Computed values

MACE-MPA-0 (machine-learned potential) predicts that fergusonite LuNbO4 (under biaxial strain of +1.5% in the (001) plane) has a cell volume per atom of 12.3 Å³ per atom.